Simulation summary

Q: What does DFT (r2SCAN) give for Sr₂MgAg₇ in P-4m2, no. 115?
A: The optical reflectivity R at 450 nm is 72 %, the optical reflectivity R at 550 nm is 78 %, the optical reflectivity R at 633 nm is 78 % and the optical reflectivity R at 650 nm is 79 %.

Q: What does DFT (r2SCAN) give for Tb₃Ni₁₃B₂ in P6/mmm, no. 191?
A: The optical reflectivity R at 450 nm is 59 %, the optical reflectivity R at 550 nm is 62 %, the optical reflectivity R at 633 nm is 62 % and the optical reflectivity R at 650 nm is 62 %.

Task: estimate the DFT (r2SCAN) result for La₄Mg₅Co₂ in P2/m, no. 10.
Answer: optical reflectivity R at 450 nm 55 %, optical reflectivity R at 550 nm 58 %, optical reflectivity R at 633 nm 62 % and optical reflectivity R at 650 nm 63 %

Task: estimate the DFT (r2SCAN) result for Pd₅PtIn₂ in Pbam, no. 55.
Answer: optical reflectivity R at 450 nm 60 %, optical reflectivity R at 550 nm 67 %, optical reflectivity R at 633 nm 68 % and optical reflectivity R at 650 nm 67 %

Q: What does DFT (r2SCAN) give for La3Si4 in Cmcm?
A: The optical reflectivity R at 450 nm is 54 %, the optical reflectivity R at 550 nm is 54 %, the optical reflectivity R at 633 nm is 55 % and the optical reflectivity R at 650 nm is 56 %.

Task: estimate the DFT (r2SCAN) result for LaPdCuAl2 in P4/nmm.
Answer: optical reflectivity R at 450 nm 52 %, optical reflectivity R at 550 nm 54 %, optical reflectivity R at 633 nm 55 % and optical reflectivity R at 650 nm 58 %

Task: estimate the DFT (r2SCAN) result for SrPtAuIn2 in P4/nmm.
Answer: optical reflectivity R at 450 nm 60 %, optical reflectivity R at 550 nm 71 %, optical reflectivity R at 633 nm 69 % and optical reflectivity R at 650 nm 69 %

Q: What does DFT (r2SCAN) give for SrMg₂In₉ in P4/mmm, no. 123?
A: The optical reflectivity R at 450 nm is 82 %, the optical reflectivity R at 550 nm is 85 %, the optical reflectivity R at 633 nm is 87 % and the optical reflectivity R at 650 nm is 87 %.

Q: What does DFT (r2SCAN) give for Co2CrGa in P4/mmm?
A: The optical reflectivity R at 450 nm is 58 %, the optical reflectivity R at 550 nm is 56 %, the optical reflectivity R at 633 nm is 53 % and the optical reflectivity R at 650 nm is 52 %.

Task: estimate the DFT (r2SCAN) result for BaSr₂Ag₂Sn₂ in R-3m, no. 166.
Answer: optical reflectivity R at 450 nm 46 %, optical reflectivity R at 550 nm 50 %, optical reflectivity R at 633 nm 49 % and optical reflectivity R at 650 nm 49 %

Task: estimate the DFT (r2SCAN) result for Ba₂Pd₆SbAs in R-3m, no. 166.
Answer: optical reflectivity R at 450 nm 45 %, optical reflectivity R at 550 nm 50 %, optical reflectivity R at 633 nm 47 % and optical reflectivity R at 650 nm 47 %

Q: What does DFT (r2SCAN) give for BaPdAl₄ in Cmcm, no. 63?
A: The optical reflectivity R at 450 nm is 61 %, the optical reflectivity R at 550 nm is 63 %, the optical reflectivity R at 633 nm is 64 % and the optical reflectivity R at 650 nm is 64 %.